Task: estimate the HSE06 result for IrCu2Al (P2/m).
Answer: calculated bandgap 0.0 eV

Q: What does LDA give for δ′-Ti2N (I41/amd) (+2% biaxial strain in the (001) plane)?
A: The calculated bandgap is 0.0 eV.

Task: estimate the PBEsol result for LaYCu2O4 (P-6m2) (2 + 2 superlattice).
Answer: calculated bandgap 2.4 eV

Task: estimate the MGGAC result for CdRbSb (P63/mmc).
Answer: calculated bandgap 1.1 eV